Si-I, Zn substitutional (ZnSi) by DD-RSH-CAM (remark: a further charge may be stable) => highest thermodynamically stable charge state 0.00 e